| compound | symmetry | theory | result |
|---|---|---|---|
| InTeSe | P21/c | r2SCAN+rVV10 shifted to the HSE06 gap | n (λ = 589 nm, E at 24° to a) 3.61; nb(589 nm) 5.77; n(589 nm) at 42° from c 4.47 |
| CsRb2LaBr6 | P21/c | r2SCAN+rVV10 shifted to the HSE06 gap | n(589 nm) at 14° from c 1.69; n (λ = 589 nm, E at 18° to a) 1.70; nb(589 nm) 1.70 |
| RbTl2Ni2F7 | I4/mmm | r2SCAN+U shifted to the HSE06 gap | ordinary refractive index at 589 nm 1.80; refractive index nc at 589 nm 1.79 |
| Cs2PdBi2 | Cmcm | r2SCAN shifted to the HSE06 gap + spin-orbit coupling | refractive index along the a axis at 589 nm 2.92; nb(589 nm) 2.69; refractive index nc at 589 nm 1.93 |